Within PBEsol on r2SCAN+rVV10 geometries, an isolated slab with 6 metal-atom layers built from bulk P42/nmc HfO<sub>2</sub> in the (001) orientation (indexed on a 3.6 × 3.6 × 5.2 Å cell, 1×2 cell, bare) (remark: not checked against measurements) is found to have an energy of the crystal that it was cut from relative to the bulk monoclinic (P21/c) phase of 134.8 meV per cation.
a slab model of the cubic ZrO<sub>2</sub> (110) surface (Fm-3m, free-standing, 12 cation layers) (bare, held to its symmetry) was studied in LDA on r2SCAN+rVV10 geometries (remark: not checked against measurements), where its energy of the crystal that it was cut from relative to the bulk monoclinic (P21/c) phase equals 94.9 meV per cation.
a free-standing (011) film of 8 cation layers cut from polar orthorhombic (Pca21) Hf0.5Zr0.5O2 (polar axis c, Hf and Zr in alternate planes, with 1 HF taken up on each face per 37 Å² cell) was studied in r2SCAN on r2SCAN+rVV10 geometries (remark: not checked against measurements), where its energy of the crystal that it was cut from relative to the bulk monoclinic (P21/c) phase equals 54.6 meV per cation.